Calculated properties

rock salt LiH, +1.5% strain applied along the [110] axis / HSE06@PBE / computed smallest direct gap 3.970 eV
orthorhombic Be₂ZnF₆ (C222), under biaxial strain of +2.4% in the (001) plane, other dimensions fixed / HSE06@PBE / computed smallest direct gap 8.396 eV
Mo2SeTe3 (P3m1), +2% uniaxial strain along [0001] / HSE06@PBE / computed smallest direct gap 1.256 eV
trigonal ScBAlN₃ (P3m1) / r²SCAN / computed smallest direct gap 1.734 eV
elpasolite Cs₂NaLaCl₆ / PW91 / computed smallest direct gap 4.630 eV
ScCl₃, two-dimensional crystal / HSEsol / computed smallest direct gap 5.483 eV
Rb2MoO4 (C2/m) / PBEsol0 / computed smallest direct gap 6.811 eV
MgCdSe2 (R3m), -0.5% biaxial strain in the (10-10) plane / GGA-PBEsol / computed smallest direct gap 1.389 eV
GeSi3O8 (P-4), +2.4% biaxial strain in the (001) plane, other dimensions held / HSE06@PBE / computed smallest direct gap 6.979 eV
rhombohedral LiAgTa₂O₆ (R32) / GGA-PBE / computed smallest direct gap 1.981 eV
tetragonal WSe₃ (P4/ncc) / HSE06 / computed smallest direct gap 1.080 eV
cubic Sr₂ZnMoO₆ (Fm3̄m), -2% strain applied along the [001] axis / GGA-PBE / computed smallest direct gap 2.302 eV
rhombohedral Y₂ScAlN₄ (R3m) / HSE03 / computed smallest direct gap 1.985 eV
SnBiSbSe₄, two-dimensional crystal / GGA-PBE / computed smallest direct gap 0.897 eV
NaLiTa2O6 (R32) / GGA-PBEsol / computed smallest direct gap 3.037 eV
nitratine (NaNO₃) / HSE06@PBE / computed smallest direct gap 5.640 eV